Calculated properties

crystal  symmetry  system  theory  result
delafossite AgAlO2  R-3m  (10-10) surface, 4.2 Å film  r2SCAN meta-GGA  average nearest-neighbour interatomic distance 1.907 Å; slab thickness between the outermost nuclei 5.509 Å; closest atom–atom distance 1.770 Å
CaAuAs  -  thin (11$\bar{2}$0)-oriented layer, slab thickness of about 11 Å, indexed in the ordered cell, As atoms nearest the surface replaced with P  DFT (PBEsol)  average nearest-neighbour interatomic distance 2.611 Å; geometric thickness (center to center of the outermost atoms) 8.974 Å; distance from a substituted site to the nearest host atom in the film 2.348 Å
BaIrIn$_{2}$(110)  Cmcm  12.3 Å slab  r2SCAN meta-GGA  average nearest-neighbour interatomic distance 2.826 Å; slab thickness between the outermost nuclei 11.02 Å; closest atom–atom distance 2.654 Å
ZrRh$_{5}$In$_{4}$(110)  P4/mmm  4.6 Å slab  r2SCAN meta-GGA  average nearest-neighbour interatomic distance 2.703 Å; slab thickness between the outermost nuclei 2.699 Å; closest atom–atom distance 2.610 Å
SrCaHgAs$_{2}$(110)  Cmc2$_{1}$  12.7 Å slab  HSE06 hybrid DFT  average nearest-neighbour interatomic distance 2.796 Å; slab thickness between the outermost nuclei 11.91 Å; closest atom–atom distance 2.597 Å
Ti$_{2}$NiZn$_{5}$(100)  I4/mmm  7.7 Å slab  DFT (PBEsol)  average nearest-neighbour interatomic distance 2.553 Å; slab thickness between the outermost nuclei 5.832 Å; closest atom–atom distance 2.415 Å
Sc$_{3}$Te$_{2}$Se$_{2}$(110)  C2/m  3.7 Å slab  r2SCAN meta-GGA  average nearest-neighbour interatomic distance 2.643 Å; slab thickness between the outermost nuclei 2.905 Å; closest atom–atom distance 2.584 Å
Pd$_{8}$As$_{2}$P(100)  C2/m  6.7 Å slab  r2SCAN meta-GGA  average nearest-neighbour interatomic distance 2.460 Å; slab thickness between the outermost nuclei 4.956 Å; closest atom–atom distance 2.388 Å